[r2SCAN+rVV10] BaYAlS4 in #11: energy separation between the two highest valence bands = 0.29 eV
[DFT (r2SCAN)] RbTa3O6(SeO3)2 in #164: energy separation between the two highest valence bands = 0.04 eV
[r2SCAN+rVV10] Cs2Sb4S7 in #14: energy separation between the two highest valence bands = 0.00 eV
[DFT (r2SCAN)] Th2SbON in #119: energy separation between the two highest valence bands = 0.00 eV
[r2SCAN+rVV10] Rb2KAsBr6 in Fm-3m: energy separation between the two highest valence bands = 0.38 eV
[r2SCAN+rVV10] AgBi3Te5 in #12: energy separation between the two highest valence bands = 0.36 eV
[r2SCAN+rVV10] C12H12B2N4 in #14: energy separation between the two highest valence bands = 0.00 eV
[DFT (r2SCAN)] K2TiHF7 in #11: energy separation between the two highest valence bands = 0.00 eV
[r2SCAN+rVV10] C4H16Cl4N2O2Pd in #14: energy separation between the two highest valence bands = 0.00 eV
[r2SCAN+rVV10] C10H10AuCl5N2 in #72: energy separation between the two highest valence bands = 0.03 eV
[DFT (r2SCAN)] SrHfO3 in #148: energy separation between the two highest valence bands = 0.05 eV
[DFT (r2SCAN)] NaBa3NbO6 in R-3c: energy separation between the two highest valence bands = 0.00 eV
[r2SCAN+rVV10] Rb2Tl2HgBr6 in #12: energy separation between the two highest valence bands = 0.38 eV
[r2SCAN+rVV10] C10H16B2Cl6P2 in #36: energy separation between the two highest valence bands = 0.00 eV
[DFT (r2SCAN)] AgBiSCl2 in #63: energy separation between the two highest valence bands = 0.39 eV
[DFT (r2SCAN)] antiperovskite Li3OBr: energy separation between the two highest valence bands = 0.00 eV
[DFT (r2SCAN)] Ba2TiNbS6 in #166: energy separation between the two highest valence bands = 0.60 eV
[DFT (r2SCAN)] Ca2GaF7 in #62: energy separation between the two highest valence bands = 0.00 eV
[DFT (r2SCAN)] SrBOF3 in P21/c: energy separation between the two highest valence bands = 0.00 eV
[r2SCAN+rVV10] K2S2 in #189: energy separation between the two highest valence bands = 0.00 eV
[DFT (r2SCAN)] IrPTe in #14: energy separation between the two highest valence bands = 0.50 eV
[r2SCAN+rVV10] CsSbP2S7 in #5: energy separation between the two highest valence bands = 0.62 eV
[DFT (r2SCAN)] Nd3GaO6 in #36: energy separation between the two highest valence bands = 0.11 eV
[DFT (r2SCAN)] HoBi2O4I in P4/mmm: energy separation between the two highest valence bands = 0.21 eV
[r2SCAN+rVV10] C5H6BiCl4N in Cc: energy separation between the two highest valence bands = 0.00 eV
[DFT (r2SCAN)] La3ZnAlS7 in #173: energy separation between the two highest valence bands = 0.00 eV
[DFT (r2SCAN)] NaAgCdF4 in #74: energy separation between the two highest valence bands = 0.00 eV
[DFT (r2SCAN)] Li13P4N10Cl3 in Fm-3m: energy separation between the two highest valence bands = 0.20 eV
[r2SCAN+rVV10] α-Hg2MoO4 in C2/c: energy separation between the two highest valence bands = 0.68 eV
[DFT (r2SCAN)] Al5As2PSe3 in #25: energy separation between the two highest valence bands = 0.70 eV
[r2SCAN+rVV10] KScSe4 in P4/nbm: energy separation between the two highest valence bands = 0.87 eV
[DFT (r2SCAN)] Tl2ThF6 in #189: energy separation between the two highest valence bands = 0.00 eV